Calculated properties

formula & symmetry & system & functional & remark & result & experiment \\
\hline
Zn16AuSc2 & R3m & Au-197 Mossbauer data & r2SCAN meta-GGA & - & quadrupole splitting (Au) -0.51 mm/s; field gradient Vzz (Au) -4.84 ×10²¹ V/m²; field gradient's asymmetry (Au) 0.00 & - \\
AlIn3Cu4Se8 & P1 & - & r2SCAN meta-GGA & - & rms displacement at 298 K (Cu, a) 0.138 Å; rms displacement at 298 K (Cu, b) 0.135 Å; rms displacement at 298 K (Cu, c) 0.137 Å; rms displacement at 298 K (In, a) 0.112 Å; rms displacement at 298 K (In, b) 0.111 Å; rms displacement at 298 K (In, c) 0.111 Å & - \\
cobalt-titanium-phosphorus metallic glass (58 at.% Co, 19 at.% Ti and 23 at.% P) & - & - & r2SCAN meta-GGA & a learned potential made the glass; the density missed its lab check & mean coordination by solid-angle shells 11.910; mean bond length by solid-angle shells 2.542 Å & - \\
Fm-3m PbSe(110) on I41/a NbO2(100) & - & - & r2SCAN+rVV10 with HSE06 band edges & this method missed its lab check & conduction offset (film less substrate) -1.21 eV & - \\
tetragonal WO3(001) grown on sulvanite-type Cu3VSe4(100) & - & - & r2SCAN+rVV10 & - & work of separation 0.39 J/m²; interface dipole 0.03 eV & - \\
Mg2Pt5Au & Pbam & - & r2SCAN meta-GGA & - & field gradient Vzz (Au) -12.4 ×10²¹ V/m²; field gradient's asymmetry (Au) 0.08 & - \\
Fe5Cr4 & I4/mmm & - & r2SCAN meta-GGA & - & net moment 1.35 μB per atom & - \\
ZnIr2Sc2 & C2/c & - & r2SCAN meta-GGA & - & field gradient Vzz (Ir) -39.0 ×10²¹ V/m²; field gradient's asymmetry (Ir) 0.46 & - \\
Ag2NiCoF7 & Imma & - & r2SCAN+U & - & electron mass (along c) 4.1 m_e; electron mass (along b) 12 m_e; electron mass (along a) 32 m_e & - \\
Au2CaS2 & I41/amd & - & r2SCAN meta-GGA & - & quadrupole coupling size (Au) 610 MHz; highest NQR line (Au) 312 MHz & - \\
GaScBa2S5 & Cmc21 & - & r2SCAN+rVV10 & - & rms displacement at 298 K (Ba, a) 0.085 Å; rms displacement at 298 K (Ba, b) 0.108 Å; rms displacement at 298 K (Ba, c) 0.106 Å; rms displacement at 298 K (Sc, a) 0.086 Å; rms displacement at 298 K (Sc, b) 0.095 Å; rms displacement at 298 K (Sc, c) 0.094 Å & - \\
IrRu2Nb & P4/mmm & - & r2SCAN meta-GGA & - & field gradient Vzz (Ru) 1.12 ×10²¹ V/m²; field gradient's asymmetry (Ru) 0.93 & - \\
Sn6Ir4La & I-42m & - & r2SCAN meta-GGA & - & field gradient Vzz (Ir) -7.00 ×10²¹ V/m²; field gradient's asymmetry (Ir) 0.56 & - \\
Ni(VO)2(PO4)2·4H2O & I4/m & at 300 K & r2SCAN+U & - & lattice thermal conductivity (a) 6.4 W/(m K); lattice thermal conductivity (b) 6.4 W/(m K) & - \\
zinc-blende InAs & F-43m & Mn on In's site, in the growth that favours it most & r2SCAN+rVV10 with HSE06 band edges & - & formation energy with Fermi level at valence band top (charge 0) 1.05 eV; formation energy with Fermi level at valence band top (charge -1) 1.21 eV & - \\
AuSc6Sb2 & P-62m & - & r2SCAN meta-GGA & - & field gradient Vzz (Au) 11.8 ×10²¹ V/m²; field gradient's asymmetry (Au) 0.00; quadrupole coupling size (Au) 156 MHz; highest NQR line (Au) 78.2 MHz; field gradient Vzz (Sb) 0.57 ×10²¹ V/m² & - \\
Pb2MnAlO2(BO3)2 & P21/c & - & r2SCAN + spin-orbit coupling & - & orbital moments (spins along b, Mn) -0.017 μB; orbital moments (spins along [1 0 0.32], Mn) -0.017 μB & - \\
orthorhombic TiGe2(001) on top of orthorhombic PdSe2(001) & - & - & r2SCAN+rVV10 with HSE06 band edges & this method failed a lab check: a barrier's change between two metals on one substrate & electron barrier 0.31 eV & - \\
MgIrSn & P4/nmm & - & r2SCAN meta-GGA & - & field gradient Vzz (Ir) 1.94 ×10²¹ V/m²; field gradient's asymmetry (Ir) 0.00 & - \\
MgBaP & P4/nmm & - & r2SCAN+rVV10 & - & net moment 0.00 μB per atom & - \\
InSrAsO & P63mc & - & r2SCAN + spin-orbit coupling & - & undoped carriers of each sign (600 K) 4.1e+13 per cm³ & - \\
BaAu4Al4 & I4/m & - & r2SCAN meta-GGA & - & field gradient Vzz (Au) 33.7 ×10²¹ V/m²; field gradient's asymmetry (Au) 0.24 & - \\
CrSrO3 & I4/mcm & - & r2SCAN+U & - & nearest neighbours (Cr–O) 1.87 Å; nearest neighbours (Sr–O) 2.69 Å & - \\
rhombohedral Bi2GeTe4(0001)/emplectite BiCuS2(001) heterojunction & - & - & r2SCAN+rVV10 with HSE06 band edges & this method missed its lab check & conduction offset (film less substrate) -0.21 eV & - \\
Fm-3m Ir2P(100) on I4/mmm HfH2(101) & - & - & r2SCAN+rVV10 & the work of separation and contact potential missed their lab checks & work of separation 4.62 J/m² & - \\
Nb2Pd6Pt & C2/m & - & r2SCAN meta-GGA & - & field gradient Vzz (Pt) -19.2 ×10²¹ V/m²; field gradient's asymmetry (Pt) 0.47 & - \\
Ga2Co3Mn & Cmmm & - & r2SCAN + spin-orbit coupling & - & magnetic anisotropy constant 0.084 MJ/m³; magnetic anisotropy energy 0.0093 meV per magnetic atom & - \\
Ba2SrFeO6 & Fm-3m & - & HSE06 hybrid DFT & - & calculated band gap 0.31 eV & - \\
tetragonal CsAuBr3 perovskite & I4/mmm & on the r2SCAN+rVV10 structure & G₀W₀@HSE06 & - & calculated band gap 1.09 eV & optical gap = 1.6 eV (distorted perovskite, optical reflectivity) \\
RhMnAs & Pnma & - & r2SCAN + spin-orbit coupling & - & orbital moments (spins along a, Mn) 0.019 μB; orbital moments (spins along a, As) 0.001 μB; orbital moments (spins along b, Mn) 0.019 μB; orbital moments (spins along b, As) 0.002 μB & - \\
SnPt2Ca2 & C2/c & - & r2SCAN meta-GGA & - & field gradient Vzz (Pt) 31.4 ×10²¹ V/m²; field gradient's asymmetry (Pt) 0.69 & - \\
SrMn2S4 & Fdd2 & - & r2SCAN meta-GGA & - & Neel temperature 88 K; slowest magnon speed 5.6 km/s & - \\